(102)-oriented P4 Pd1 Si3 surface in I-42m, tetragonal, top layer P4 Pd1 Si3, then P4 Pd1 Si3, from the bulk band edges | DFT-r2SCAN | conduction band minimum below the vacuum level 4.94 eV